Simulation summary

tetragonal FeVMn$_4$Ge$_2$N$_2$ in I422 / r2SCAN (remark: doubtful: the cells may be in different spin or electronic states, so their differences needn't come from the stated change) / energy of mixing from Mn2FeGeN and Mn2VGeN in the I4/mcm structure -104.9 meV/atom